DFT results

We ran DFT (r2SCAN) on BaCuAs2O7 (P21/c) and found that its second-order elastic constant C46 is -11.8 GPa.
We ran r²SCAN+rVV10 on GeSb4Se7 (P-3m1) and found that its me* in the ab plane is 0.15 m_0 and its electron mass parallel to the c-axis is 0.34 m_0.
We ran r²SCAN+rVV10 on C5H5ClCuN2O3 (C2/c) and found that its occupation n_3d per Cu atom is 9.3, its band center ε_3d − E_VBM of occupied Cu states is -2.11 eV, its occupation n_2p per C atom is 2.2, its band center ε_2p − E_VBM of occupied C states is -5.80 eV, its occupation n_2p per O atom is 4.8 and its band center ε_2p − E_VBM of occupied O states is -3.85 eV.
When EuPt4B (P6/mmm) is calculated with DFT (r2SCAN), the colour parameter L* is 80, the a* (CIELAB colour) is -1, the b* value is 5 and the C* (CIELAB color) is 5.
When LaGaBi2 (P4/mmm) is calculated with r²SCAN+rVV10, the 450 nm reflectance is 61 %, the 550 nm reflectance is 66 %, the 633 nm reflectance is 69 % and the 650 nm reflectance is 69 %.
We ran DFT (r2SCAN) on LaCu2Ga3 (P6/mmm) and found that its unscreened intraband plasma energy is 5.18 eV, its unscreened plasma energy (minimum over polarisation directions) is 5.00 eV, its first (lowest) plasmon energy is 13.79 eV, its localised surface plasmon Q factor (−ε1/ε2) for 633 nm light is 0.40, its solar energy absorption of an opaque layer is 38 % and its T_vis of a 10 nm film is 22 %.
When SrAuAs2 (Cmcm) is calculated with DFT (r2SCAN), the interband imaginary permittivity ε″ at 3 eV is 8.3 and the interband imaginary permittivity ε″ at 5 eV is 8.5.
When VAs2 (C2/m) is calculated with DFT (r2SCAN), the real part of the dielectric constant at a wavelength of 633 nm is 22 and the imaginary part of the dielectric constant at a wavelength of 633 nm is 22.